Calculations on the gas-phase dissociative ionization e⁻ + BMe(PH3) → B(PH3)⁺ + CH3 + 2 e⁻ with r²SCAN-D4//ωB97X-D3(BJ) (remark: not checked against measurements; a ground state's spin is unsure) yield a thermodynamic energy threshold E_thr at 0 K of 10.99 eV. With ωB97M-V//ωB97X-D3(BJ), we obtain for gaseous AsO(OH)2⁺ (cation of: dihydroxooxoarsenic) a ground-state spin multiplicity (2S + 1) of 1. With transition-state theory on ωB97M-V//PBE0-D3(BJ), we obtain for the gas-phase reaction WOCl4 + HF → WOFCl3 + HCl (remark: not checked against measurements; the barrier from the reactants' complex may be much higher) a decadic logarithm of the rate per molecule (s⁻¹) at T = 200 °C with 100 Pa of the co-reactant of 0.2, a decadic logarithm of the rate per molecule (s⁻¹) at T = 300 °C with 100 Pa of the co-reactant of 0.6 and a decadic logarithm of the rate per molecule (s⁻¹) at T = 400 °C with 100 Pa of the co-reactant of 1.0. Calculations on CoCp(CO)2 adsorbed on bare Ni(111) (associative (non-dissociative) adsorption at 1.20 nm⁻²) with r²SCAN+rVV10 (remark: this method missed its lab check) yield an adsorbate binding energy E_b (more negative = stronger binding) of -2.84 eV. Calculations on an O atom (bonded to 1 Ga and 2 Zn; to 1 In, 1 Ga and 2 Zn without the defect; 2.76 Å from the defect) at interstitial H (charge -1; as a hydroxyl; nearest metals Zn at 2.3 Å, Ga at 2.5 Å, Zn at 2.8 Å, Ga at 2.9 Å and Ga at 3.2 Å) in InGaZnO4 in the amorphous state with LAK on r²SCAN geometries (remark: such values missed their lab check; a learned potential made the glass; it may ionize in a larger cell; metals trap two of the electrons, and in HSE06 such forms are almost never as stable as charge +1; includes a lasting rearrangement of the glass; the sign means little, as η is near 1) yield a ¹⁷O NMR quadrupolar coupling parameter C_Q of 5.25 MHz. Calculations on the dissociation of adsorbed NH2NH into adsorbed NH2N and H on Rh(111) with harmonic transition-state theory on RPBE//rev-vdW-DF2 yield a log10 of the forward rate coefficient in s⁻¹ at 200 °C of 1.9, a log10 of the forward rate coefficient in s⁻¹ at 300 °C of 4.0, a log10 of the forward rate coefficient in s⁻¹ at 400 °C of 5.4 and a log10(k_rev/s⁻¹) at 300 °C, per site at unit coverages of 0.3. With PBEsol on r²SCAN geometries, we obtain for W diffusing by the vacancy mechanism in CoSi2 (No. 225) (substitutional on the Co site, paired with V_Co) (remark: the same calculation in r2SCAN missed its lab check; an upper bound; a lower path may be missing) an E_a for diffusion at constant c_v of 1.49 eV. With r²SCAN-D4/SMD//B3LYP-D4 with 12 explicit outer waters, we obtain for the reaction of [VO(OH)3] with C6H6O2 in water to give [VO(C6H5O2)(OH)2] and H2O (ligand, in any protonation state: catecholate) (remark: not checked against measurements, and ωB97M-V/SMD's mean absolute error on binding constants is 1.8 log units) a decimal logarithm of the equilibrium constant K at 25 °C of 0.3. Calculations on the reaction N-H* + Ru(EtCp)(NC4H4) → N-Ru(EtCp)* + pyrrole (Ru(EtCp)(NC4H4) = (ethylcyclopentadienyl)(pyrrolyl)ruthenium) on AlN(0001), with NH2 on three in four of the top Al atoms and NH3 on the rest (1.00 nm² cell) with r²SCAN+rVV10 (remark: not checked against measurements; the polar slab has an unscreened field) yield a reaction energy from the separated reactants to the separated products, with the surface annealed of 0.94 eV. With DFT (r2SCAN), we obtain for missing O atom near the interface of amorphous SiO2 with amorphous InGaZnO4, atomistic model 2 (site in the amorphous SiO2 film, 3.0 Å off interface 2, CN = 2 (Si)) (remark: one site in one model; a metastable level in HSE06; a nearby site is lower; a lower state of another sort isn't counted; the same calculation in HSE06 missed its lab check) a Fermi level above the amorphous InGaZnO4 VBM at which charge states +1 and 0 have equal formation energy of 1.18 eV. Calculations on a complex of a C-on-Si antisite defect and a Si vacancy in 4H-SiC (4H polytype, charge -1, spin 3/2, on the hexagonal site of Si and the quasi-cubic site of Si, about Cs symmetry, nucleus: Si with 4 C at 1.87 to 1.92 Å, 1.88 Å from the atom with the most spin, mean of 2 alike) with PBEsol on HSE06 geometries (remark: the isotropic part lacks core polarization) yield an isotropic hyperfine constant a(²⁹Si) of 9.45 MHz and an anisotropic part b of the silicon-29 hyperfine interaction (where A∥ = a + 2b) of 0.16 MHz. Calculations on an adlayer of atomic Cl on Si-terminated NbSi2(10-12) (1.53 nm² cell) with RPBE//rev-vdW-DF2 (remark: not checked against measurements) yield an average formation energy per adsorbed species at 0.7 per square nanometre, relative to Cl2 in the gas phase of -1.93 eV, an average formation energy per adsorbed species at 2.6 per square nanometre, relative to Cl2 in the gas phase of -1.92 eV, an average formation energy per adsorbed species at 3.9 per square nanometre, relative to Cl2 in the gas phase of -1.87 eV and an average formation energy per adsorbed species at 5.2 per square nanometre, relative to Cl2 in the gas phase of -1.87 eV. Calculations on an F atom (bonded to B; one of 3 alike) of intact adsorbed BF3 on a-Si3N4 with 4.3 NH2/nm² and 4.3 NH/nm² (at a coverage of 0.86/nm²) with HSE06 ΔSCF on r²SCAN+rVV10 geometries (remark: its lab check passed, but had no case like this; one small patch, and a learned potential made the glass; the surface is metastable, as it has a lower form) yield an E_B(F 1s) (adsorbate-free surface E_vac = 0, calibrated to one experimental line) of 690.04 eV. Calculations on a complex of a B atom occupying a Mg lattice site and a Ti atom occupying a Mg lattice site in B1 MgO (charge +2, C1 but nearly Cs symmetry, local vibrational mode: the 4th highest of 4) with DFT (r2SCAN) (remark: its lab check passed, but had no case like this) yield a ¹¹B→¹⁰B isotope shift of the harmonic frequency for the defect's B atom of 21.4 cm^-1. With r²SCAN+rVV10, we obtain for the band of the Si-O stretch of OH bonded to Si (mixed with the motion of the slab's own bonds; the higher in wavenumber of 2 such; 2 modes per cell) at the reacting site before the step O-H* + O-Hf(C5H5)(NMe2)2* → (O)2Hf(C5H5)(NMe2)* + HNMe2 (earlier: HfCp(NMe2)3 binds at O-H and loses NMe2 as HNMe2) on amorphous SiO2 with a surface OH density of 4.1 nm⁻² (computational cell 1.5 nm² in area) (remark: such values missed their lab check in r2SCAN+rVV10; one small patch, and a learned potential made the glass) an intensity-weighted mean harmonic frequency of 1002 cm^-1 and an ω_harm (D in place of H) of 1007 cm^-1. With B3LYP-D4/C-PCM, we obtain for the second Si–N cleavage intermediate of SiF3-NHSi(OH)3 (SiN_x cluster model) in aqueous medium with HF as the attacking reagent (3 further explicit waters, etchant at 1 mol/L, associative path; at this point: adduct) a distance between the central Si and the leaving N of 1.935 Å. Calculations on surface decomposition of SiBr4* to SiBr3* + Br* on the Si termination of tetragonal-phase MoSi2(112) with rev-vdW-DF2 (remark: this method missed its lab check) yield an activation energy from the adsorbed reactant of 0.37 eV and a transition-state energy relative to the gas-phase reactant of -0.17 eV. Calculations on one Cu atom on a free-standing h-BN monolayer with a four-atom vacancy (one B atom plus its three nearest neighbors removed) with RPBE on r²SCAN+rVV10 geometries (remark: the same calculation in r2SCAN+rVV10 missed its lab check) yield a binding energy at the most stable site, relative to the free atom (positive = bound) of 0.95 eV and a ΔE_min (ref. adatom on pristine sheet) of -1.07 eV. With PBEsol on HSE06 geometries, we obtain for an O vacancy (charge 0; 3.3 Å into the amorphous Al2O3 from the interface; nearest its centre are Al at 1.6 Å, Al at 1.7 Å and Al at 1.7 Å) in a stack of Al2O3 film on a cation-terminated (001) In0.5Ga0.5As substrate (remark: atoms' shifts narrowly missed their lab check; one small model of the interface; the alloy is an ordered stand-in) an initial-state O 1s binding-energy shift caused by the defect (mean over 2 atoms 2.8 Å from the defect's centre, the 2nd highest in value of 3 sorts there) of 0.03 eV, a defect-induced O 1s core-level binding energy shift (initial-state approximation, single atom at 2.8 Å from the defect centre, highest-valued of 3 groups there) of 0.59 eV, an initial-state Al 2p binding energy shift due to the defect, for a single atom 2.8 Å from the defect centre of -0.06 eV, an initial-state O 1s binding energy shift due to the defect, for a single atom 2.9 Å from the defect centre of 0.11 eV, an initial-state O 1s binding energy shift due to the defect, for a single atom 3.0 Å from the defect centre of -0.09 eV and an initial-state O 1s binding energy shift due to the defect, for a single atom 3.1 Å from the defect centre of -0.04 eV. With harmonic transition-state theory on RPBE//rev-vdW-DF2, we obtain for RuF5* + Zn* → RuF4* + ZnF* on Ru(0001) (remark: the saddle is only one stage's, and another may be higher; DFT didn't follow the whole path) a log₁₀(k_1/s⁻¹), forward step, per site with θ = 1 for each adsorbed reactant, T = 200 °C of 12.6, a log₁₀(k_1/s⁻¹), forward step, per site with θ = 1 for each adsorbed reactant, T = 300 °C of 12.6, a log₁₀(k_1/s⁻¹), forward step, per site with θ = 1 for each adsorbed reactant, T = 400 °C of 12.7 and a log10(k_rev/s⁻¹) at 300 °C, per site at unit coverages of 4.8. Calculations on a Cl atom (bonded to H, and to Hf of the surface; donating an H bond to O) of intact adsorbed HCl on hydroxylated monoclinic HfO2(-111) surface (2.3 terminal OH/nm², 2.3 bridging OH/nm²) (at a coverage of 0.76/nm²) with r²SCAN on r²SCAN+rVV10 geometries (remark: at best metastable, as a reacted form is lower) yield a Bader atomic charge q(Cl) in the electronic ground state of -0.43 e, an atoms-in-molecules (AIM) charge on Cl with the core vacancy present and its charge counted of 0.18 e and a change in adsorbate Bader electron population from the ground state to the core-hole state (overestimates electron transfer) of 0.19. Calculations on the reaction O-H* + MoO2Cl2 → O-MoO2Cl* + HCl at a full inhibitor layer of 1-octanethiol (bound by OctSH + OH* → C8H17S* + H2O; 4.5 per nm²), less one molecule per cell, on a-Al2O3 (7.2 OH/nm²) (1.11 nm² surface unit cell, gas-phase pressure of 10 Pa) with transition-state theory on optB88-vdW//r²SCAN+rVV10 (remark: not checked against measurements; one patch of a glass that a learned potential made; the slab has a lower form; with estimated vibrations) yield a log10 k_fwd (k_fwd in s⁻¹, adsorbed reactant) at 400 °C of 7.6. Calculations on HNMe2 adsorbed on bare bixbyite Y2O3(111) (associative (non-dissociative) adsorption at 0.52 nm⁻²) with HSE06-D3//r²SCAN+rVV10 yield an adsorbate binding energy E_b (more negative = stronger binding) of -1.30 eV. Calculations on interstitial F in amorphous In-Ga-O with an In/Ga atomic ratio of 3/1 (site where it relaxes to a fluoride ion in the -1 charge state, d(F–Ga) = 2.02 Å, d(F–In) = 2.39, 2.44 Å, E_F = E_C, μ_F = ½E(F2)) with hybrid DFT (HSE06) (remark: a learned potential made the glass; not checked against measurements; one site in one model) yield a defect formation energy, q = -1 of -2.44 eV.